Simulation summary

C1 (CaF2-type) CoSi2 with C substituted on Si sites at the Σ11 (113)[1-10] symmetric tilt grain boundary, substituting for Si 2.1 Å from the boundary plane, one solute atom per 0.94 nm² by r2SCAN (remark: not checked against measurements) => segregation energy relative to a substitutional site in bulk CoSi2 (negative = favorable segregation) -0.19 eV
substrate-free Hf0.5Zr0.5O2 film with a thickness of 2 cation layers, cut parallel to the (001) plane of the polar Pca21 crystal, polar axis c, Hf and Zr in alternate planes, with 2 H2O taken up on each face per 26 Å² cell by one-shot HSE06 on r2SCAN+rVV10 orbitals and geometries (remark: not checked against measurements; includes the effect of the field from its faces' net charge; it may have no barrier to the lower form; only metastable) => surface excess energy per unit area relative to the parent crystal and gaseous H2O at 0 K, averaged over both sides 0.042 J m-2, relative energy ΔE taking the bulk m-phase (P21/c) and isolated H2O at 0 K as zero 101.7 meV per cation
zinc-blende SiC, substitutional Ni on the C site (Ni(C)) by DD-RSH-CAM => closest nickel–carbon distance, charge state +2 2.12 Å, Ni dopant offset from the lattice site at q = +2 1.38 Å, closest nickel–silicon distance, charge state +1 2.10 Å, Ni dopant offset from the lattice site at q = +1 0.27 Å, closest nickel–silicon distance, charge state 0 2.07 Å, Ni dopant offset from the lattice site at q = 0 0.34 Å
clean Cu(111) surface, reaction [C6H6N]* + HfCp2Cl2 → Cl* + [C6H6N]Hf(C5H5)2Cl (HfCp2Cl2 = dichlorobis(cyclopentadienyl)hafnium) at a full inhibitor layer of aniline (bound by aniline → C6H6N* + ½ H2; 5.4 per nm²), 1.48 nm² cell, gas at 10 Pa by transition-state theory on r2SCAN+rVV10 (remark: not checked against measurements; a higher saddle may lie on the way; a surface atom is drawn up, over an unknown barrier; an inhibitor lifts off the surface, over an unknown barrier; an unconfirmed saddle; with estimated vibrations) => Arrhenius activation energy referenced to the adsorbed state at 250 °C 2.30 eV, log10 of the prefactor of the reaction from the adsorbed state in s⁻¹ at 250 °C 12.6, log10 of the first-order rate constant for reaction of the adsorbed species, in s⁻¹, at 250 °C -9.6, log10 of the reverse rate constant in s⁻¹ at 250 °C 2.9, log10 of the reaction probability at 250 °C -23.7